Computed values

formula  system  functional  remark  Ga 1s binding energy shift in the initial-state approximation, relative to the Ga mean in the pristine film [eV]  initial-state chemical shift of the Ga 1s XPS binding energy from the same atom's defect-free value [eV]
amorphous InGaZnO<sub>4</sub>  Ga atom (neighbours O at 1.83, 1.83, 1.97 and 2.23 Å; H at 1.70 Å; nearest metal In at 2.94 Å; 1.7 Å from the defect) at an O vacancy holding one H (charge +1; as H on metal; the missing O was bonded to 2 In and 1 Ga; nearest metals Ga at 1.9 Å, In at 2.1 Å, In at 2.7 Å, In at 3.5 Å and In at 3.6 Å)  DFT-r2SCAN  not checked against measurements; a learned potential made the glass; without the cell's charged background, about 0.2 eV higher per unit of positive charge; with the core hole its sign may differ  0.32  0.49